DFT results

silicon [Fd-3m], silicon recoil atom, primary knock-on atom with 4 bonds to Si, given 15.7 eV of kinetic energy along [-1 -0.32 -0.49], 54° from head-on with a bonded neighbor, aimed 0.6 Å wide of the Si atom 4.5 Å ahead, one 144-atom simulation at 0 K / r2SCAN molecular dynamics / PKA kinetic energy at t = 3.26 fs: 15.04 eV / PKA kinetic energy at t = 5.49 fs: 14.08 eV / PKA kinetic energy at t = 7.8 fs: 12.97 eV / PKA kinetic energy at t = 11.46 fs: 11.49 eV / PKA kinetic energy at t = 16.64 fs: 10.29 eV / PKA kinetic energy at t = 25.01 fs: 7.98 eV
SiGe [F-43m], recoiling Si atom, bonded to 4 Ge, 144-atom cell at 0 K, kicked about 3° off [110], 38° from pointing at a bonded neighbour, on a line that passes 0.2 Å from the Si atom 3.9 Å ahead, one trajectory after a recoil of 20.6 eV / r2SCAN molecular dynamics / PKA kinetic energy at t = 3.81 fs: 19.29 eV / PKA kinetic energy at t = 4.79 fs: 18.55 eV / PKA kinetic energy at t = 7.86 fs: 15.55 eV / PKA kinetic energy at t = 11.23 fs: 13.00 eV / PKA kinetic energy at t = 17.22 fs: 13.09 eV / PKA kinetic energy at t = 24.49 fs: 11.23 eV
SiC [F-43m], recoiling C atom, bonded to 4 Si, 184-atom cell at 0 K, kicked about 3° off [111], 68° from pointing at a bonded neighbour, on a line that passes 1.6 Å from the Si atom 3.2 Å ahead, one trajectory after a recoil of 20.6 eV / r2SCAN molecular dynamics / PKA kinetic energy at t = 272.25 fs: 0.48 eV
silicon nitride, nitrogen recoil atom, β-Si3N4, 182-atom supercell, T = 0 K, single 56.3 eV recoil event, site not on a 3-fold axis, coordinated by 3 Si, initial velocity along [-0.03 -0.1 0.13 1], 60° from the vector to a bonded atom, Si lying 3.4 Å along and 0.3 Å off the recoil line / r2SCAN molecular dynamics / PKA kinetic energy at t = 2.43 fs: 51.92 eV / PKA kinetic energy at t = 3.67 fs: 48.90 eV / PKA kinetic energy at t = 5.37 fs: 44.53 eV / PKA kinetic energy at t = 7.62 fs: 38.50 eV / PKA kinetic energy at t = 11.89 fs: 3.70 eV / PKA kinetic energy at t = 17.38 fs: 8.34 eV
MgO [Fm-3m], recoiling O atom, bonded to 6 Mg, 184-atom cell at 0 K, kicked along [0.59 -0.85 -1], 46° from pointing at a bonded neighbour, on a line that passes 0.8 Å from the Mg atom 3.5 Å ahead, one trajectory after a recoil of 35.7 eV / r2SCAN molecular dynamics / PKA kinetic energy at t = 27.68 fs: 0.66 eV / PKA kinetic energy at t = 42.84 fs: 0.65 eV / PKA kinetic energy at t = 62.86 fs: 0.24 eV / PKA kinetic energy at t = 93.24 fs: 0.56 eV / PKA kinetic energy at t = 139.22 fs: 0.22 eV / PKA kinetic energy at t = 211.3 fs: 0.27 eV
Al2O3, recoiling O atom, corundum structure, bonded to 4 Al, 190-atom cell at 0 K, kicked along [-0.23 1 -0.77 0.51], 55° from pointing at a bonded neighbour, on a line that passes 0.7 Å from the O atom 2.6 Å ahead, one trajectory after a recoil of 39.1 eV / r2SCAN molecular dynamics / PKA kinetic energy at t = 2.59 fs: 36.99 eV / PKA kinetic energy at t = 3.63 fs: 34.96 eV / PKA kinetic energy at t = 5.78 fs: 29.38 eV / PKA kinetic energy at t = 8.7 fs: 22.95 eV / PKA kinetic energy at t = 12.72 fs: 16.53 eV / PKA kinetic energy at t = 18.25 fs: 11.77 eV
aluminum nitride [P6_3mc], nitrogen recoil atom, one trajectory in a 192-atom wurtzite supercell at 0 K, primary knock-on atom bound to 4 Al and given 15.7 eV of kinetic energy, impulse approx. 3° from [10-10] and 59° from aiming at a bonded neighbour, launch line offset 0.5 Å from the Al atom 3.6 Å ahead / r2SCAN molecular dynamics / PKA kinetic energy at t = 27.25 fs: 1.34 eV / PKA kinetic energy at t = 39.06 fs: 0.32 eV / PKA kinetic energy at t = 58.83 fs: 1.50 eV / PKA kinetic energy at t = 88.91 fs: 0.27 eV / PKA kinetic energy at t = 132.01 fs: 0.11 eV / PKA kinetic energy at t = 196.1 fs: 0.02 eV